Computed values

* BiNiTe (P3m1, trigonal): r²SCAN+rVV10 ω$_p$ 5.44 eV, root-mean-square Fermi velocity 8.41 ×10⁵ m/s, resistivity–mean free path product (ρλ) 14.4 ×10⁻¹⁶ Ω m², lowest free-carrier plasma energy 4.06 eV, Drude plasma energy (maximum over directions) 6.01 eV, resistivity × MFP along the best axis 11.8 ×10⁻¹⁶ Ω m²
* Pd$_4$Pt$_2$Ga (P1, triclinic): r2SCAN ω$_p$ 3.57 eV, root-mean-square Fermi velocity 2.66 ×10⁵ m/s, resistivity–mean free path product (ρλ) 12.1 ×10⁻¹⁶ Ω m², lowest free-carrier plasma energy 3.25 eV, Drude plasma energy (maximum over directions) 3.89 eV, resistivity × MFP along the best axis 10.2 ×10⁻¹⁶ Ω m²
* La$_2$ZnBi$_4$ (P-4m2, tetragonal): r²SCAN+rVV10 ω$_p$ 4.71 eV, root-mean-square Fermi velocity 9.23 ×10⁵ m/s, resistivity–mean free path product (ρλ) 23.0 ×10⁻¹⁶ Ω m², lowest free-carrier plasma energy 2.20 eV, Drude plasma energy (maximum over directions) 5.55 eV, resistivity × MFP along the best axis 17.4 ×10⁻¹⁶ Ω m²
* Zr5AuZn4 (P4/mmm): r2SCAN ω$_p$ 2.43 eV, root-mean-square Fermi velocity 3.44 ×10⁵ m/s, resistivity–mean free path product (ρλ) 30.4 ×10⁻¹⁶ Ω m², lowest free-carrier plasma energy 1.47 eV, Drude plasma energy (maximum over directions) 2.79 eV, resistivity × MFP along the best axis 23.6 ×10⁻¹⁶ Ω m²
* NbZn$_4$ (Imma, orthorhombic): r2SCAN ω$_p$ 3.37 eV, root-mean-square Fermi velocity 3.96 ×10⁵ m/s, resistivity–mean free path product (ρλ) 19.3 ×10⁻¹⁶ Ω m², lowest free-carrier plasma energy 2.73 eV, Drude plasma energy (maximum over directions) 3.95 eV, resistivity × MFP along the best axis 15.0 ×10⁻¹⁶ Ω m²
* V$_3$B$_2$ (P4/mbm, tetragonal): r2SCAN ω$_p$ 4.01 eV, root-mean-square Fermi velocity 4.42 ×10⁵ m/s, resistivity–mean free path product (ρλ) 14.1 ×10⁻¹⁶ Ω m², lowest free-carrier plasma energy 3.65 eV, Drude plasma energy (maximum over directions) 4.66 eV, resistivity × MFP along the best axis 10.7 ×10⁻¹⁶ Ω m²
* LaPd$_4$In$_2$Ga (R-3m, rhombohedral): r2SCAN ω$_p$ 5.13 eV, root-mean-square Fermi velocity 6.44 ×10⁵ m/s, resistivity–mean free path product (ρλ) 12.9 ×10⁻¹⁶ Ω m², lowest free-carrier plasma energy 3.58 eV, Drude plasma energy (maximum over directions) 5.75 eV, resistivity × MFP along the best axis 10.2 ×10⁻¹⁶ Ω m²
* BaCuZn$_4$ (C2/m, monoclinic): r2SCAN ω$_p$ 3.93 eV, root-mean-square Fermi velocity 5.26 ×10⁵ m/s, resistivity–mean free path product (ρλ) 17.9 ×10⁻¹⁶ Ω m², lowest free-carrier plasma energy 2.21 eV, Drude plasma energy (maximum over directions) 4.60 eV, resistivity × MFP along the best axis 13.4 ×10⁻¹⁶ Ω m²
* Pd$_8$AgSi$_2$ (Immm, orthorhombic): r2SCAN ω$_p$ 4.29 eV, root-mean-square Fermi velocity 5.35 ×10⁵ m/s, resistivity–mean free path product (ρλ) 15.9 ×10⁻¹⁶ Ω m², lowest free-carrier plasma energy 4.23 eV, Drude plasma energy (maximum over directions) 4.38 eV, resistivity × MFP along the best axis 15.3 ×10⁻¹⁶ Ω m²
* La4RuPt (C2/c): r2SCAN ω$_p$ 2.89 eV, root-mean-square Fermi velocity 3.30 ×10⁵ m/s, resistivity–mean free path product (ρλ) 20.5 ×10⁻¹⁶ Ω m², lowest free-carrier plasma energy 2.18 eV, Drude plasma energy (maximum over directions) 3.26 eV, resistivity × MFP along the best axis 17.0 ×10⁻¹⁶ Ω m²
* La$_3$Ru$_2$Sn$_7$ (Cmmm, orthorhombic): r2SCAN ω$_p$ 2.83 eV, root-mean-square Fermi velocity 3.87 ×10⁵ m/s, resistivity–mean free path product (ρλ) 25.8 ×10⁻¹⁶ Ω m², lowest free-carrier plasma energy 2.03 eV, Drude plasma energy (maximum over directions) 3.19 eV, resistivity × MFP along the best axis 20.8 ×10⁻¹⁶ Ω m²
* CaCuBi$_2$ (P4/nmm, tetragonal): r²SCAN+rVV10 ω$_p$ 4.76 eV, root-mean-square Fermi velocity 7.33 ×10⁵ m/s, resistivity–mean free path product (ρλ) 17.4 ×10⁻¹⁶ Ω m², lowest free-carrier plasma energy 2.99 eV, Drude plasma energy (maximum over directions) 5.43 eV, resistivity × MFP along the best axis 13.9 ×10⁻¹⁶ Ω m²
* ScPd$_4$Au$_4$ (I4/mmm, tetragonal): r2SCAN ω$_p$ 5.22 eV, root-mean-square Fermi velocity 7.02 ×10⁵ m/s, resistivity–mean free path product (ρλ) 14.2 ×10⁻¹⁶ Ω m², lowest free-carrier plasma energy 4.67 eV, Drude plasma energy (maximum over directions) 5.48 eV, resistivity × MFP along the best axis 13.5 ×10⁻¹⁶ Ω m²
* Au$_2$In$_2$Bi (Cmc2$_1$, orthorhombic): r2SCAN ω$_p$ 4.91 eV, root-mean-square Fermi velocity 8.10 ×10⁵ m/s, resistivity–mean free path product (ρλ) 17.6 ×10⁻¹⁶ Ω m², lowest free-carrier plasma energy 4.25 eV, Drude plasma energy (maximum over directions) 5.87 eV, resistivity × MFP along the best axis 13.6 ×10⁻¹⁶ Ω m²
* Ag$_4$Br$_5$F$_2$ (C2/m, monoclinic): r²SCAN+rVV10 ω$_p$ 1.73 eV, root-mean-square Fermi velocity 2.47 ×10⁵ m/s, resistivity–mean free path product (ρλ) 49.4 ×10⁻¹⁶ Ω m², lowest free-carrier plasma energy 0.28 eV, Drude plasma energy (maximum over directions) 2.84 eV, resistivity × MFP along the best axis 20.4 ×10⁻¹⁶ Ω m²
* CoNi$_5$Ir$_2$ (Pbam, orthorhombic): r2SCAN ω$_p$ 5.43 eV, root-mean-square Fermi velocity 3.63 ×10⁵ m/s, resistivity–mean free path product (ρλ) 7.71 ×10⁻¹⁶ Ω m², lowest free-carrier plasma energy 5.28 eV, Drude plasma energy (maximum over directions) 5.63 eV, resistivity × MFP along the best axis 6.95 ×10⁻¹⁶ Ω m²